Simulation summary

Within HSE06 hybrid DFT, an N dangling bond (backed by two Si) near the interface of Si3N4 on the polar faces of GaN (2.4 Å into the amorphous Si3N4 from interface 2, the N face, (000-1), of GaN against Si3N4, total charge +1, reaction: N-H + H on an anion → bare N + H2) (remark: one path at one site in one model; HSE06 and r2SCAN have different tops; not checked against measurements) is found to have a transition-state energy relative to an isolated neutral dangling bond, gas-phase H2 and a hole at the valence-band maximum of GaN of -0.42 eV.